Computed values

Compound; Space group; Method; Cell volume per atom [Å3/atom]
Nb₆PtAg; Pm-3; mBEEF; 17
ZrIrPtAu; Pmmm; r2SCAN meta-GGA; 16
Ti₂WNi; Fm-3m; DFT (PBEsol); 14
CsCdP; P-6m2; PET-OMAD-S (machine-learned potential); 32